Computed values

formula & space group & case & functional & surface formation energy [J m⁻²] \\
\hline
Ti$_2$WGa & #123 & (102) slab & r2SCAN & 2.44 \\